DFT-PBEsol run on rhombohedral MgYAu₄Zn₂ (space group R3̄m, no. 166), (112̄0)-oriented surface, thickness t = 4.5 Å finished: work function φ = 4.11 eV
DFT-HSE06 run on cubic Nb₄GeSe₈ (space group F4̄3m, no. 216), (001)-oriented surface, thickness t = 5.2 Å (remark: doubtful: the run may have ended in a false, metastable or unconverged electronic or spin state) finished: work function φ = 5.08 eV
BEEF-vdW run on La3PAs2 (space group Immm), (001) surface, 6.4 Å film finished: work function φ = 3.71 eV
r2SCAN+D3(BJ) run on tetragonal Sc₃Pd₂Cu (space group P4/mmm, no. 123), (110)-oriented surface, thickness t = 4.6 Å finished: work function φ = 3.42 eV
rev-vdW-DF2 run on hexagonal SnAsSe₃ (space group P6₃mc, no. 186), two-dimensional (2D) nanosheet, 2-layer slab finished: work function φ = 5.32 eV
rev-vdW-DF2 run on hexagonal BaAu₅ (space group P6/mmm, no. 191), (101̄0)-oriented surface, thickness t = 8.0 Å finished: work function φ = 4.68 eV
DFT-r2SCAN run on HfTiMnRh, (110) thin film, thickness of about 9 Å, with substitution of the outermost Mn by Co (remark: doubtful: a missing or small moment may come from starting with too little spin, or none) finished: work function φ = 4.24 eV
HISS run on Fe₂Ge, (110) thin film, thickness of about 11 Å, with substitution of the outermost Fe by Ru (remark: doubtful) finished: work function φ = 4.62 eV
rev-vdW-DF2 run on monoclinic TiSnSSe₃ (space group Pm, no. 6), two-dimensional (2D) nanosheet, layer count 1 (remark: doubtful) finished: work function φ = 5.90 eV
DFT-HSE06 run on Au₃Ga₂Al, (001) thin film, ~10 Å slab cut parallel to {001} of the tetragonal parent structure, with Ag occupying the outermost Au sites (remark: doubtful) finished: work function φ = 3.54 eV
DFT-r2SCAN run on tetragonal Hf₃Mn₂Fe (space group P4/mmm, no. 123), (101)-oriented surface, thickness t = 11.8 Å finished: work function φ = 3.33 eV
DFT-PBEsol run on β-Co2As2O7 (space group C2/m), (110) surface, 5.0 Å film finished: work function φ = 5.56 eV
v2-sregTM run on rhombohedral Nb₇Ir₆ (space group R3̄m, no. 166), (101̄1)-oriented surface, thickness t = 8.9 Å finished: work function φ = 4.49 eV
DFT-HSE06 run on tetragonal HfNbSn (space group I4/mmm, no. 139), (001)-oriented surface, thickness t = 15.2 Å finished: work function φ = 3.72 eV
PBEsol+D3(BJ) run on cubic Ca₆Sn₂O (space group Fm3̄m, no. 225), (111)-oriented surface, thickness t = 22.5 Å finished: work function φ = 3.31 eV
HSE12 run on hexagonal Li₂IrSi₃ (space group P6₃/mmc, no. 194), (101̄0)-oriented surface, thickness t = 12.9 Å finished: work function φ = 3.69 eV
EV93 run on tetragonal Ba₂CaCu₂ZnO₆ (space group P4/mmm, no. 123), (101)-oriented surface, thickness t = 11.0 Å (remark: doubtful) finished: work function φ = 2.80 eV
DFT (LDA) run on tetragonal Mg₂Y₃Sc (space group P4/mmm, no. 123), (101)-oriented surface, thickness t = 13.9 Å (remark: doubtful: the cells may differ in a second way, such as a distortion that only some of them made, so their differences needn't come from the stated change) finished: work function φ = 3.36 eV
GAM run on trigonal Pd₂AuAgSn₄ (space group P3̄m1, no. 164), (112̄0)-oriented surface, thickness t = 10.4 Å finished: work function φ = 4.21 eV
DFT-HSE06 run on tetragonal WRhNi₆ (space group I4/mmm, no. 139), (100)-oriented surface, thickness t = 9.1 Å (remark: doubtful) finished: work function φ = 4.48 eV
DFT-r2SCAN run on rhombohedral Ta₂Mo₅ (space group R3̄m, no. 166), (0001)-oriented surface, thickness t = 19.3 Å finished: work function φ = 3.94 eV
DFT-HSE06 run on Mg₂Sc₃Pd₄, (0001) thin film, thickness ≈ 9 Å, indices referred to the ordered cell finished: work function φ = 2.87 eV
optB88-vdW run on tetragonal ZrTaIr₂ (space group P4/mmm, no. 123), (110)-oriented surface, thickness t = 10.5 Å finished: work function φ = 3.77 eV
DFT-HSE06 run on Sn5As4P (space group I4/mmm), (100) surface, 4.0 Å film finished: work function φ = 5.27 eV
DFT-PBEsol run on CrRh₂, (101̄0) thin film, thickness of about 12 Å, with substitution of the outermost Rh by Pt finished: work function φ = 5.02 eV
rev-vdW-DF2 run on Ti3Sn (space group Cmcm), (010) surface, 10.4 Å film finished: work function φ = 4.03 eV
mBEEF run on IrSbAs, (001) film, about 9 Å thick (on the ordered crystal's own axes) finished: work function φ = 4.91 eV
BEEF-vdW run on inverse Heusler Fe₂CoSi, (110)-oriented surface, thickness t = 7.8 Å finished: work function φ = 5.03 eV
HSEsol+SOC run on Zr2AuAg (space group P4/mmm), (110) surface, 8.6 Å film finished: work function φ = 3.76 eV
DFT-PBEsol run on orthorhombic Mg₂Ir₃Zn₃ (space group Amm2, no. 38), (010)-oriented surface, thickness t = 11.8 Å finished: work function φ = 4.61 eV
DFT-r2SCAN run on orthorhombic CaZnSn (space group Pnma, no. 62), (001)-oriented surface, thickness t = 15.9 Å (remark: doubtful) finished: work function φ = 2.46 eV
DFT-r2SCAN run on Ag5Al2 (space group R-3m), (10-11) surface, 7.5 Å film (remark: doubtful: the cells may differ in a second way, such as a distortion that only some of them made, so their differences needn't come from the stated change) finished: work function φ = 4.29 eV